{"compound": "ZrO2 in the polar orthorhombic Pca2_1 structure with Al replacing 6.25% and Sc replacing 6.25% of the cations, charge-balanced by vacancies on 3.12% of the O sites", "system": "cell and ions relaxed to zero stress, single Zr28Al2Sc2O62 SQS cell", "method": "DFT (r2SCAN)", "remark": "not checked against measurements; a more distorted form of the stress-free polar phase is lower", "a-axis length [Å]": 5.260, "lattice parameter b [Å]": 5.065, "lattice constant c [Å]": 5.094}
{"compound": "GaN:La (16.7 cat%), layered hexagonal structure with the layers fixed flat", "system": "lattice-matched in plane to wurtzite (0001), biaxially strained by 0%, one SQS supercell (Ga40La8N48)", "method": "r2SCAN+rVV10", "remark": "not checked against measurements", "a-axis length [Å]": 3.313, "lattice constant c [Å]": 5.484}
{"compound": "zinc-blende-type Al0.75Sc0.25N alloyed with Zr, with cation-site fractions of 18.8% Zr and 6.25% compensating vacancies", "system": "cell and ions relaxed to zero stress, single Al24Sc12Zr9N48 SQS cell", "method": "DFT (LDA)", "remark": "not checked against measurements", "a-axis length [Å]": 4.570}
{"compound": "wurtzite-structure AlN with 8.33% of its cation sites occupied by In", "system": "film orientation (0001), 0% biaxial strain, Al44In4N48 simulation cell, one quasi-random structure", "method": "DFT (r2SCAN)", "remark": "not checked against measurements", "a-axis length [Å]": 3.142, "lattice constant c [Å]": 5.043}
{"compound": "Be/O co-substituted zinc-blende Al0.67Sc0.33N with cation-site Be and anion-site O fractions of 4.17% and 4.17% respectively", "system": "cell and ions relaxed to zero stress, single Al30Sc16Be2N46O2 SQS cell", "method": "DFT (LDA)", "remark": "not checked against measurements", "a-axis length [Å]": 4.483}
{"compound": "rock salt AlN with Ca on 25% of the cation sites and Ti on 25% of the cation sites", "system": "stress-free, one quasi-random Al24Ca12Ti12N48 cell", "method": "DFT (r2SCAN)", "remark": "not checked against measurements", "a-axis length [Å]": 4.349}
{"compound": "polar orthorhombic (Pca21) HfO2 with Ti on 6.25% of the cation sites", "system": "(001) film at -3% biaxial strain, one quasi-random Hf30Ti2O64 cell", "method": "r2SCAN+rVV10", "remark": "not checked against measurements", "a-axis length [Å]": 5.065, "lattice parameter b [Å]": 4.849, "lattice constant c [Å]": 5.131}
{"compound": "zinc blende Zn0.67Mg0.33O with Y on 8.33% of the cation sites and compensating vacancies on 4.17% of the cation sites", "system": "stress-free, one quasi-random Zn26Mg16Y4O48 cell", "method": "DFT (LDA)", "remark": "not checked against measurements", "a-axis length [Å]": 4.527}